| compound | space group | functional | remark | result |
|---|---|---|---|---|
| Al8C4S3O | R3m | PBEsol | - | formation enthalpy -0.61 eV per atom |
| GeBiSbTe4 | R3m | rev-vdW-DF2 | doubtful | me* 0.14 m0 |